DFT results

Crystal & Space group & System & Theory & Result \\
\hline
PdTiSi & No. 187 & same cell size and shape as ScPdSi & DFT-r2SCAN & resistivity times mean free path, ρλ (along c) 16.79 10⁻¹⁶ Ω m² \\
TiZr2 & No. 139 & - & DFT-r2SCAN & resistivity times mean free path, ρλ (along c) 7.320 10⁻¹⁶ Ω m² \\
Ru2BaSb2 & No. 139 & - & DFT-PBEsol & resistivity times mean free path, ρλ (along c) 21.97 10⁻¹⁶ Ω m² \\
GaZn3Ca & No. 107 & same cell size and shape as SrZn3Ga & DFT-PBEsol & resistivity times mean free path, ρλ (along c) 11.00 10⁻¹⁶ Ω m² \\
Ni4GeSi & No. 99 & - & DFT-r2SCAN & resistivity times mean free path, ρλ (along c) 33.13 10⁻¹⁶ Ω m² \\
PdZrGe & No. 186 & - & DFT-r2SCAN & resistivity times mean free path, ρλ (along c) 43.04 10⁻¹⁶ Ω m² \\
MoNbN & No. 129 & - & DFT-PBEsol & resistivity times mean free path, ρλ (along c) 46.37 10⁻¹⁶ Ω m²; Poisson's ratio (Hill average) 0.266; longitudinal speed of sound in a polycrystal 7.671 km/s; transverse speed of sound in a polycrystal 4.332 km/s; elastic Debye temperature 623.6 K \\
MgRh5 & P-62m & on the lattice of MgCu5 & DFT-PBEsol & resistivity times mean free path, ρλ (along c) 11.37 10⁻¹⁶ Ω m² \\
CuTa2 & No. 140 & - & DFT-r2SCAN & resistivity times mean free path, ρλ (along c) 12.73 10⁻¹⁶ Ω m² \\
GaNiPd & No. 129 & - & DFT-r2SCAN & resistivity times mean free path, ρλ (along c) 10.86 10⁻¹⁶ Ω m² \\
TiPtRhZn & I-4m2 & on the lattice of TiPtNiZn & DFT-PBEsol & resistivity times mean free path, ρλ (along c) 5.426 10⁻¹⁶ Ω m² \\
Al4CuW & No. 139 & - & DFT-r2SCAN & resistivity times mean free path, ρλ (along c) 18.45 10⁻¹⁶ Ω m² \\